Simulation summary

[MS-PBEl] tetragonal HfZr5Au2N2 (I4/mmm): DOS within ~0.4 eV of EF = 0.623 states/eV per atom
[r2SCAN] triclinic HfW3C4 (P-1): DOS within ~0.4 eV of EF = 0.338 states/eV per atom